Calculated properties

## GdTaSi [P4/nmm]
r²SCAN results
mean Bader charge (Gd): 1.29 e
mean Bader charge (Ta): 0.46 e
mean Bader charge (Si): -1.75 e

## lithium calcium uranium telluride (Li2CaUTe4) [P2/m]
r2SCAN+rVV10 results
mean Bader charge (Li): 0.90 e
mean Bader charge (Ca): 1.45 e
mean Bader charge (U): 1.77 e
mean Bader charge (Te): -1.26 e